Computed values

When La impurity in molybdenum mononitride (space group Pnma) (element-rich limits at μ<sub>i</sub> = μ<sub>i</sub>(pure element) or where a vacancy formation energy reaches zero, other compounds neglected) is calculated with RPBE on r2SCAN geometries (remark: the same calculation in r2SCAN missed its lab check; the perfect host can distort, which makes this less sure; this route is in doubt), the Q (V_Mo mechanism, equilibrium, Mo-rich, from the most stable site) is 2.34 eV and the N-rich equilibrium activation enthalpy of diffusion via V_Mo, with its most stable site as the zero of energy is 1.90 eV.
We ran optB86b-vdW on r2SCAN geometries on Rh impurity in trimolybdenum silicide (space group Pm-3n) (element-rich limits at μ<sub>i</sub> = μ<sub>i</sub>(pure element) or where a vacancy formation energy reaches zero, other compounds neglected) (remark: the same calculation in r2SCAN missed its lab check; this route is in doubt) and found that its Q (V_Mo mechanism, equilibrium, Mo-rich, from the most stable site) is 4.91 eV and its Si-rich equilibrium activation enthalpy of diffusion via V_Mo, with its most stable site as the zero of energy is 3.79 eV.